Calculated properties

FeSn5 (space group I4/mcm) by HSE06 -> electronic DOS in a window of about ±0.4 eV centered on the Fermi energy 0.436 states/eV per atom, spin polarization around the Fermi energy -1.53 %, highest spin magnetic moment among all atomic sites 3.314 μ_B
HNiSe₂ (space group Pmn2₁) by BEEF-vdW -> electronic DOS in a window of about ±0.2 eV centered on the Fermi energy 0.262 states/eV per atom
Pd₂S₃ (space group R3̄) by PBEsol -> electronic DOS in a window of about ±0.2 eV centered on the Fermi energy 0.416 states/eV per atom
Ca2In3Cu2 (space group C2/m) by r²SCAN -> mass per unit volume 5.806 g/cc, average distance from each atom to its closest neighbor 2.777 Å, lattice parameter a 10.84 Å, unit-cell edge length b 4.373 Å, lattice parameter c 7.530 Å, β angle of the conventional unit cell 117.9 °